Simulation summary

compound	symmetry	system	method	valence band maximum below the vacuum level [eV]
CsCNS	Pnma	(100) surface, 12.3 Å film	PBE	5.54